Calculations on the reaction MeSO3H → O3SMe* + H* (by O-H scission, opening one of the surface's Si-O bonds; MeSO3H = methanesulfonic acid) on methylated amorphous SiO2 (a model of SiOCH), with 2.8 Si-CH3 and 1.4 OH per nm² (1.45 nm² cell) with optB88-vdW//r2SCAN+rVV10 (remark: not checked against measurements; one patch of a glass that a learned potential made; the slab may have a lower form) yield a reaction energy from the separated reactants to the adsorbed products of 0.31 eV.

With r2SCAN with a full core hole, we obtain for a random O atom in InGaZnO4 in a low-density amorphous state at 4.75 g/cm³ (non-defective) (remark: such values missed their lab check; a learned potential made the glass) a ⟨E_onset⟩ of O K-edge XAS over the 4 sites bound to 1 In and 2 Ga (σ = 0.25 Mb, 1 eV smearing, energy scale set by the measured ZnO peak) of 532.39 eV, a site-averaged O K-edge XANES onset energy (8 sites with 1 In, 1 Ga, and 1 Zn nearest neighbors, 0.25 Mb cross-section criterion, 1 eV broadening, energy scale aligned with the measured ZnO peak) of 531.66 eV, a ⟨E_onset⟩ of O K-edge XAS over the 3 sites bound to 1 In and 2 Zn (σ = 0.25 Mb, 1 eV smearing, energy scale set by the measured ZnO peak) of 531.57 eV, a 32-site mean of the normalised first moment M1/M0 of the O K-edge XAS (528–548 eV integration window, 1 eV broadening, calibrated against the measured ZnO peak) of 538.50 eV, a center of gravity of the O K-edge absorption spectrum between 528 and 548 eV (broadened by 1 eV, calibrated against the measured peak of ZnO, lowest of 32 sites) of 538.02 eV and a highest O K-edge XAS centroid among 32 sites (528–548 eV window, 1 eV broadening, aligned to the experimental peak of ZnO) of 538.88 eV.

Calculations on the reaction Ru(cymene)(tmm)* + O* → Ru(cymene)* + CH2C(CH2)CH2O* on Ru(0001) precovered with 7.5 O per nm² (1.59 nm² cell, cymene: p-cymene, tmm: trimethylenemethane) with optB88-vdW//rev-vdW-DF2 (remark: the same calculation in rev-vdW-DF2 missed its lab check on clean surfaces' barriers; only an estimate, as no saddle converged) yield an activation barrier with respect to the separately adsorbed reactants of 0.67 eV.

With PBEsol on r2SCAN+rVV10 geometries, we obtain for a suspended 5-cation-layer-thick membrane cut parallel to the (011) plane of polar orthorhombic HfO2 (Pmn2_1) (indexed on a 3.4 × 5.1 × 3.8 Å cell, with 2 H2O taken up on each face per 43 Å² cell, faces named by its polarization as cut) (remark: not checked against measurements; the film left that phase as it relaxed, and what it became depends on the search) a slab energy in excess of the bulk crystal and free H2O at 0 K, divided by the total area of both surfaces of -0.148 J/m² and an energy above the monoclinic bulk (space group P21/c), with H2O referenced to the free molecule at 0 K of 75.0 meV per cation.